First-principles data

## tetragonal Nb1 Rh2 Zn1 (space group I4/mmm, tetragonal), (100)-oriented surface, film thickness 6.1 Å
HISS results
density of states within about 0.2 eV of the Fermi energy: 0.687 states/eV per atom

## In4GaAs5 (space group R3m), (11-20) surface, 4.2 Å film
LAK results
IP: 5.36 eV

## tetragonal Ba1 Cu5 P2 Pd1 (space group P4/mmm, tetragonal)
HISS results
density of states within about 0.4 eV of the Fermi energy: 0.143 states/eV per atom

## Mg2AuAg (space group Fm-3m), (110) surface, 9.2 Å film
DFT (LDA) results
density of states within about 0.2 eV of the Fermi energy: 0.366 states/eV per atom

## GaAl4PAs4 (space group Imm2), (100) surface, 6.0 Å film
hybrid DFT (HSE06) results
surface energy σ: 0.87 J m⁻²

## HfPdGe (space group P63mc)
DFT (LDA) results
density of states within about 0.4 eV of the Fermi energy: 0.262 states/eV per atom

## delafossite CuAlO2 (space group R-3m), W substituting for Al, 1 in 13
DFT (r2SCAN) results
total spin moment per cell: 3 Bohr magnetons

## trigonal B1 Ge2 Mn6 (space group P31m, trigonal), neutral manganese-on-germanium antisite defect, calculated in a cell of 27 atoms
DFT (r2SCAN) results
density of states within about 0.4 eV of the Fermi energy: 0.558 states/eV per atom
spin polarization around the Fermi energy: -30.14 %
total spin moment per cell: 60.9 Bohr magnetons
maximum local spin moment: 3.775 Bohr magnetons

## TaNi4Ga (space group C2/m), (010) surface, 3.9 Å film
r2SCAN+rVV10 results
work function φ: 4.75 eV

## monoclinic As4 Ca3 Zn2 (space group C2/m, monoclinic), (010)-oriented surface, film thickness 8.2 Å
DFT (r2SCAN) results
remark: doubtful: the gap is so narrow that the bands may be crossed or inverted
calculated bandgap: 0.08 eV

## hexagonal Pd7 Pt2 (space group P-62m, hexagonal), neutral palladium-on-platinum antisite defect, calculated in a cell of 27 atoms
HISS results
density of states within about 0.4 eV of the Fermi energy: 1.117 states/eV per atom

## monoclinic Al1 O4 Ru1 (space group P2_1/c, monoclinic), substitutional sulfur impurity at the oxygen site (next to 2 Al and 1 Ru), 1 in every 24 substituted
MACE-MPA-0 (machine-learned potential) results
energy of substitution: 3.07 eV

## monoclinic Ag4 O12 P2 Ta1 V1 (space group Cm, monoclinic)
DFT (PBEsol) results
remark: doubtful
orientationally averaged effective hole mass (harmonic average): 3.938 m0

## orthorhombic Ag14 Au1 Bi1 (space group Amm2, orthorhombic), neutral oxygen interstitial, calculated in a cell of 32 atoms
HSE03 results
density of states within about 0.4 eV of the Fermi energy: 0.254 states/eV per atom

## tetragonal Ba1 Bi1 Sb1 Zn1 (space group I4/mmm, tetragonal)
hybrid DFT (HSE06) results
calculated bandgap: 0.00 eV

## TaW4Mo (space group P-3m1), (11-20) surface, 11.2 Å film
DFT (r2SCAN) results
average nearest-neighbor distance: 2.701 angstrom
vertical distance between the film's topmost and bottommost nuclei: 9.046 angstrom
shortest interatomic distance: 2.657 angstrom